First-principles data

* gas-phase reaction Al(CH3)2Cl → Al(CH2)Cl + CH4: PBE0-D3(BJ) (remark: not checked against measurements) enthalpy change for the reaction at 298 K 295.7 kJ mol⁻¹, entropy of reaction at 298 K and 1 bar 119 J/(mol K)
* RuOF3 + SiH3F abstraction channel of the gas-phase RuOF4 + SiH3 reaction: CCSD(T)//ωB97X-D3(BJ) (remark: the same calculation in ωB97M-V missed its lab check on transition metals' reaction enthalpies) molar reaction enthalpy Δ_rH at T = 298 K -339.9 kJ mol⁻¹
* gas-phase reaction cyclo[CH(SiH3)CHCHCHCH] → cyclo[C(SiH2)CHCHCHCH] + H2: PBE0-D3(BJ) (remark: not checked against measurements) enthalpy change for the reaction at 298 K 190.5 kJ mol⁻¹, entropy of reaction at 298 K and 1 bar 118 J/(mol K)
* gas-phase reaction cyclo[CH2CH2CH2CHCH] → CpH + H2: rev-vdW-DF2//PBE0-D3(BJ) (remark: not checked against measurements) enthalpy change for the reaction at 298 K 85.1 kJ mol⁻¹
* homogeneous gas-phase protolytic reaction between MoF5 and HI producing MoF4I and HF: PBE0-D3(BJ)//ωB97X-D3(BJ) (remark: the same calculation in ωB97M-V missed its lab check on transition metals' reaction enthalpies) molar reaction enthalpy Δ_rH at T = 298 K -14.3 kJ mol⁻¹
* gas-phase reaction SiBr2Cl2 → SiBrCl2 + Br: r2SCAN-D4//PBE0-D3(BJ) enthalpy change for the reaction at 298 K 362.9 kJ mol⁻¹
* gas-phase reaction WOBr3 → WBr3 + O: optB88-vdW//PBE0-D3(BJ) (remark: not checked against measurements) enthalpy change for the reaction at 298 K 731.1 kJ mol⁻¹
* gas-phase reaction CH2CHNH2 → CH2CNH + H2: ωB97M-V//PBE0-D3(BJ) (remark: not checked against measurements) enthalpy change for the reaction at 298 K 131.4 kJ mol⁻¹
* gas-phase reaction Ge(OMe)4 + HF → GeF(OMe)3 + MeOH: ωB97M(2)//PBE0-D3(BJ) (remark: not checked against measurements) ΔH(298 K) of reaction -24.1 kJ mol⁻¹
* the gas-phase reaction HfCp2Cl2 → HfCp2Cl + Cl: ωB97M(2)//PBE0-D3(BJ) (remark: not checked against measurements) enthalpy change for the reaction at 298 K 452.1 kJ mol⁻¹
* gas-phase reaction CuF → Cu + F: optB88-vdW//PBE0-D3(BJ) enthalpy change for the reaction at 298 K 425.0 kJ mol⁻¹
* gas-phase reaction Al(Me-amd)I2 → Al(Me-amd)I + I, Me-amd: N,N'-dimethylacetamidinate: r2SCAN-D4//PBE0-D3(BJ) (remark: not checked against measurements) enthalpy change for the reaction at 298 K 347.7 kJ mol⁻¹
* the gas-phase reaction MoF4 → MoF3 + F: RPBE//PBE0-D3(BJ) enthalpy change for the reaction at 298 K 442.7 kJ mol⁻¹
* the gas-phase reaction PtI2 → PtI + I: r2SCAN-D4//PBE0-D3(BJ) (remark: not checked against measurements; spin-orbit coupling is treated only roughly; the program warned about an electronic state) enthalpy change for the reaction at 298 K 271.3 kJ mol⁻¹
* exchange reaction SiH2Cl2(g) + AlCl3(g) → SiHCl3(g) + AlHCl2(g): PW6B95-D3(BJ)//ωB97X-D3(BJ) (remark: not checked against measurements) molar reaction enthalpy Δ_rH at T = 298 K 50.9 kJ mol⁻¹
* the gas-phase reaction Sn(NEt2)2 → Sn(NHEt)(NEt2) + C2H4: ωB97M-V//PBE0-D3(BJ) (remark: not checked against measurements) ΔH(298 K) of reaction 59.4 kJ mol⁻¹, Gibbs free energy of reaction at 298 K and 1 bar 8 kJ mol⁻¹, Gibbs free energy of reaction at 500 K and 1 bar -28 kJ mol⁻¹, Gibbs free energy of reaction at 700 K and 1 bar -63 kJ mol⁻¹